DFT results

Crystal & Space group & Method & Result \\
\hline
Au2Ta4C3 & #164 & r2SCAN & calculated bandgap 0.00 eV \\
Bi3Ba7KTe3 & #146 & r²SCAN+rVV10 & G 17 GPa; Young's modulus of elasticity 42 GPa \\